[a collision-limit estimate on PBE0-D3(BJ) with Lindemann falloff] gas-phase reaction CF2C(OH)CHC(CF3)OH → CF2C(O)CHC(CF3)OH + H (remark: not checked against measurements): upper-limit log10 k (k in s⁻¹) at 300 °C with 100 Pa of N₂ as bath gas = -9.0